Simulation summary

When Ti2Pt6B (Fm-3m) is calculated with GGA-PBEsol (remark: doubtful: two programs disagree under PBEsol), the magnetic moment is 0.29 μB per atom.
We ran optB86b-vdW+U+SOC on C10H2CuF12O4 (P-1) and found that its magnetic moment is 0.03 μB per atom.